Computed values

formula & space group & case & functional & S (600 K, doping 1e+18 cm⁻³) [uV/K] & S (600 K, doping 1e+19 cm⁻³) [uV/K] & S (600 K, doping 1e+20 cm⁻³) [uV/K] & S (600 K, doping 1e+21 cm⁻³) [uV/K] \\
\hline
Ba2O3Sr & No. 164 & CB electrons & HSE06 with spin–orbit coupling & -606 & -409 & -218 & -70 \\